Within PBE0-D3(BJ) on r2SCAN+rVV10 geometries, the reaction As-Se + H2 → As-H + H-Se of one molecule with one As-Se bond in As2Se3 with an amorphous structure (at one 2.44 Å bond picked for a low transition state, with the attacked As bonded to 3 Se, and the leaving Se to 2 As at an angle of 84° to the bond) (remark: barely checked against measurements; a learned potential made the glass; other bonds change too; probably about 0.2 eV too low, to judge by coupled cluster on molecules) is found to have a ΔE‡ (relative to the separated gas molecule and glass) of 1.16 eV and an energy barrier relative to the most stable pre-reaction complex at the bond of 1.00 eV.
the reaction TaCp(NH)* → Ta(NH)* + (Cp)* on N-terminated ε-TaN(10-11) was studied in rev-vdW-DF2 (remark: this method puts whole depositions too far uphill), where its ΔE_rxn (species adsorbed separately) equals 0.83 eV.
gaseous NbF5(py)⁻ (doublet, anion of: pentafluoro(pyridine)niobium) was studied in ωB97X-D3(BJ), where its max. bond angle F-Nb-N equals 180 °.
WC (P-6m2) (WC-type structure, in compression along [2-1-10], other stresses relaxed) was studied in r²SCAN (remark: the structure may change to another form before the highest stress; past the first instability in r2SCAN), where its lowest elastic wave modulus when strained 22% in compression equals -21.7 GPa, its lowest elastic wave modulus when strained 23% in compression equals -48.6 GPa, its lowest elastic wave modulus when strained 24% in compression equals -62.6 GPa, its lowest elastic wave modulus when strained 26% in compression equals -86.3 GPa and its lowest elastic wave modulus when strained 30% in compression equals -299.8 GPa.
H interstitial near the amorphous ZrO2/amorphous Al2O3 interface (4.7 Å into the amorphous Al2O3 from interface 2, bonded to 1 O at charge +1, bonded to 2 Al at charge -1) was studied in HSE (remark: one site in one model; a metastable level; this method missed its lab check), where its defect level (0/-1) above E_V of a-ZrO2 equals 2.22 eV, its E_c − E(0/-1), amorphous ZrO2 equals 2.84 eV, its defect level (0/-1) above E_V of a-Al2O3 equals 1.98 eV and its E_c − E(0/-1), amorphous Al2O3 equals 3.45 eV.
gaseous Mn(SiH3)(CO)3 (name: tricarbonyl(silyl)manganese) was studied in ωB97M-V//ωB97X-D3(BJ) (remark: not checked against measurements; a ground state's spin is unsure), where its ionization energy (adiabatic) equals 6.88 eV.
Within ωB97M-V/SMD//B3LYP-D4, the first transition state in the aqueous oxidation of the Ge-Ge bond of Ge(OH)3-GeH3 (a cluster model of germanium) by H2O2 with HCl (3 further explicit waters, etchant at 1 mol/L, its parts already together, multistep oxidation; at this point: Ge-Cl forms and Ge-Ge breaks) is found to have a WBI of the Ge–Ge bond to the leaving group of 0.71, a net atomic charge of the germanium centre from intrinsic atomic orbitals of 1.20 e and an IAO charge on the leaving Ge of 0.41 e.
Pd3 cluster on Ti(0001) (lowest form found, unreacted with the surface) was studied in GGA-PBEsol (remark: the same calculation in r2SCAN+rVV10 missed its lab check; the program warned about an electronic state; the slab's magnetism may be an artefact), where its energy released per atom when isolated adatoms aggregate into the cluster (positive if exothermic) equals 0.03 eV, its energy to remove one atom from the cluster as an isolated adatom equals 0.08 eV, its formation energy per atom with respect to bulk metal equals -1.02 eV and its E_b = (E_slab + n E_atom − E_cluster/slab)/n equals 5.47 eV.